DFT results

[r2SCAN with HSE06 band edges] Ga3AlP4 (I-42m), Si at the Al position (Si_{Al}): ε(0/+) − E_v = 2.24 eV, E_c − ε(0/+) = 0.04 eV
[r2SCAN meta-GGA] strontium dodecaaluminate (P63/mmc), (10-12) face, outermost layer a half layer of Al, subsurface AlO, from the bulk band edges: electron affinity χ = 0.82 eV
[r2SCAN with HSE06 band edges] chalcopyrite BeSnP2, H interstitial (H_{i}), at the allowed chemical potentials that minimize its formation energy: defect formation enthalpy with the Fermi energy at midgap = 1.75 eV
[r2SCAN with HSE06 band edges] ringwoodite (dimagnesium silicate), Mg vacancy (V_{Mg}), at the allowed chemical potentials that minimize its formation energy: defect formation enthalpy with the Fermi energy at midgap = 1.03 eV